Calculated properties

clean Ru(0001), reaction [C4H7O]* + MoO2Cl2 → Cl* + [C4H7O]MoO2Cl* at a full inhibitor layer of butanal (bound by butanal → C4H7O* + ½ H2; 3.8 per nm²), 1.57 nm² periodic slab, gas held at 10 Pa; transition-state theory on optB88-vdW//r²SCAN+rVV10 (remark: not checked against measurements; from a constrained structure, not a true saddle; with estimated vibrations); log10 of the reverse rate constant in s⁻¹ (400 °C): 12.0
amorphous HfO<sub>2</sub> surface bearing 6.7 OH groups per nm², reaction O-H* + Hf(NMe2)4 → O-Hf(NMe2)3* + HNMe2 (Hf(NMe2)4 = tetrakis(dimethylamido)hafnium) at a full inhibitor layer of (dimethylamino)dimethyl(3,3,3-trifluoropropyl)silane (bound by SiMe2(C2H4CF3)(NMe2) + H* → SiC5H10F3* + C2H7N; 1.7 per nm²), less one molecule per cell,, slab cell with a surface area of 1.19 nm²; HSE06-D3(BJ)//r²SCAN+rVV10 (remark: not checked against measurements; one patch of a glass that a learned potential made); reaction energy (from the separated reactants to the adsorbed products): -1.46 eV; reaction energy (from the separated reactants to the separated products): -2.10 eV
bare TiN(100), Mo(CO)6 adsorbed on a full inhibitor layer of HCOOH (bound by HCOOH → CHO2* + ½ H2; 5.6 per nm²), less one molecule per cell,, 1.78 nm² cell; r²SCAN+rVV10 (remark: not checked against measurements; its electronic state is in doubt); molecular adsorption energy (negative if bound): -0.93 eV
amorphous SiO<sub>2</sub> with a methylated surface, used as a model of SiOCH, having 2.8 Si-CH<sub>3</sub> and 1.4 OH per square nanometer, reaction O-[C3H9Si]* + SiH(NMe2)3 → O-SiH(NMe2)2* + [C3H9Si]NMe2 (SiH(NMe2)3 = tris(dimethylamino)silane) at a full inhibitor layer of (dimethylamino)trimethylsilane (bound by SiMe3(NMe2) + H* → SiC3H9* + C2H7N; 0.7 per nm²), 1.45 nm² periodic slab, gas held at 10 Pa; transition-state theory on r²SCAN+rVV10 (remark: not checked against measurements; from a constrained structure, not a true saddle; one patch of a glass that a learned potential made; the slab may have a lower form; with estimated vibrations); Arrhenius activation energy of the reaction from the adsorbed state (250 °C): 1.87 eV; log10 of the prefactor of the reaction from the adsorbed state in s⁻¹ (250 °C): 11.1; log10 of the rate constant of the reaction from the adsorbed state in s⁻¹ (250 °C): -6.9; log10 of the reverse rate constant in s⁻¹ (250 °C): -1.9; log10 of the reaction probability per collision (250 °C): -19.2
clean W(110), reaction [C8H17S]* + MoCl5 → Cl* + [C8H17S]MoCl4 at a full inhibitor layer of 1-octanethiol (bound by OctSH → C8H17S* + ½ H2; 6.1 per nm²), 1.48 nm² periodic slab, gas held at 10 Pa; transition-state theory on optB88-vdW//r²SCAN+rVV10 (remark: not checked against measurements; a higher saddle may lie on the way; from a constrained structure, not a true saddle; other bonds change too; the adsorbed precursor is ionized, so this holds only at about one per cell; the separated products may be too high; the top may be a constrained point on the way into the layer; with estimated vibrations); log10 of the net rate per site in s⁻¹, ignoring competing reactions (250 °C): -26.0; log10 of the net rate per site in s⁻¹, ignoring competing reactions (400 °C): -20.6; log10 of the net rate per site in s⁻¹, ignoring competing reactions (550 °C): -17.1
clean Cu(111), (cyclopentadienyl)tris(dimethylamido)hafnium adsorbed on a full inhibitor layer of isopropanol (bound by iPrOH → C3H7O* + ½ H2; 3.4 per nm²), less one molecule per cell,, slab cell with a surface area of 1.48 nm²; r²SCAN+rVV10 (remark: not checked against measurements); molecular adsorption energy (negative if bound): -1.10 eV